Q: What does transition-state theory on r²SCAN+rVV10 give for the reaction Ru(tmm)(CO)3 → Ru(tmm)(CO)2* + CO* (Ru(tmm)(CO)3 = tricarbonyl(trimethylenemethane)ruthenium) at a full inhibitor layer of acetone (bound by acetone → C3H5O* + ½ H2; 3.4 per nm²) on clean TiN(100) (A = 1.78 nm², P = 10 Pa) (remark: not checked against measurements; from a constrained structure, not a true saddle; its electronic state is in doubt; other bonds change too; with estimated vibrations)?
A: The log10 of the reverse rate constant in s⁻¹ (250 °C) is 7.2.